Computed values

crystal  system  theory  remark  harmonic freq. (intensity-weighted avg.) [cm^-1]  anharmonic frequency (Morse estimate) [cm^-1]  harmonic vibrational frequency upon H-to-D isotopic substitution [cm^-1]
hydroxylated (101) face of α-cristobalite SiO2 with 4.9 OH nm⁻² present as single silanols  band of the antisymmetric C-H stretch of CH3 bonded to N (the lower in wavenumber of 2 such; 6 modes per cell) at the reacting site after the step Hf-O-H* + Hf(NMe2)4 → Hf-O-Hf(NMe2)3* + HNMe2 (earlier: HfCl4 binds at O-H and loses Cl as HCl, then H2O replaces the grafted group's Cl with OH, releasing HCl (three times)), cell area 1.6 nm²  r2SCAN+rVV10  such values missed their lab check in r2SCAN+rVV10; the product may have lower forms  2978  2848  2205